Calculations on Zn3CdTe4 (space group P-43m) with PBEsol (remark: doubtful: it includes the strain energy of another functional's geometry) yield an enthalpy of mixing ΔH_mix from the F-43m end members CdTe and ZnTe of 9.783 meV per atom.